First-principles data

crystal  symmetry  system  theory  lowest ω_opt(Γ) (< 0 if imaginary) [cm⁻¹]
La2Mg3Sr  P4/mmm  -  MACE-MPA-0 (machine-learned potential)  60.33
BiTlCl6  P312  lattice parameters set to InBiCl6 values  vdW-DF  23.09